crystal  space group  method  mean Bader charge on magnesium atoms [e]  mean Bader charge on indium atoms [e]  mean Bader charge on chlorine atoms [e]
rhombohedral In$_6$MgCl$_8$  R$\bar{3}$  r2SCAN+rVV10  1.74  0.75  -0.78